{"formula": "amorphous ZrF₄ (a-ZrF₄)", "case": "reaction Zr* + 4 F* + HBr(g) → Zr vacancy + ZrF3Br(g) + HF(g) at a top Zr atom (originally bonded to 6 F), 1.39 nm² cell", "xc": "HSE06-D3(BJ)//r2SCAN+rVV10", "remark": "r2SCAN+rVV10 missed its lab check on which materials etch; one site of one small amorphous model", "overall reaction energy per atom removed [eV]": 2.85}
{"formula": "fluorinated Y₂O₃(111) surface of the bixbyite phase at a F coverage of 3.1 nm⁻²", "case": "reaction Y* + 3 F* + HNMe2(g) → Y vacancy + YF2(NMe2)(g) + HF(g) at a top Y atom (originally bonded to 3 O and 3 F), 1.94 nm² cell", "xc": "r2SCAN+rVV10", "remark": "this method missed its lab check on which materials etch", "overall reaction energy per atom removed [eV]": 10.13}
{"formula": "α-AlF3(01-12) at its sixfold site", "case": "reaction Al* + 3 F* + 3 Ga(NMe2)3(g) → Al vacancy + Al(NMe2)3(g) + 3 GaF(NMe2)2(g) at a top Al atom (originally bonded to 6 F), 1.92 nm² cell", "xc": "HSE06-D3(BJ)//r2SCAN+rVV10", "remark": "r2SCAN+rVV10 missed its lab check on which materials etch", "overall reaction energy per atom removed [eV]": 6.23}
{"formula": "β-ZrF₄ (100) surface", "case": "reaction Zr* + 4 F* + 2 CF3COOH(g) → Zr vacancy + ZrF2(CF3COO)2(g) + 2 HF(g) at a top Zr atom (originally bonded to 6 F), 1.54 nm² cell", "xc": "rev-vdW-DF2//r2SCAN+rVV10", "remark": "r2SCAN+rVV10 missed its lab check on which materials etch", "overall reaction energy per atom removed [eV]": 3.13}